Calculations on Ga5 Sc3 (#62) with r2SCAN yield an elastic constant (C11) of 120 GPa, an elastic constant (C12) of 48.3 GPa, an elastic constant (C13) of 86.5 GPa, an elastic constant (C22) of 170 GPa, an elastic constant (C23) of 49.1 GPa and an elastic constant (C33) of 121 GPa.

With r2SCAN, we obtain for Sc6HfS8 (Fm-3m) an interband ε2 (3 eV) of 0.92 and an interband ε2 (5 eV) of 5.5.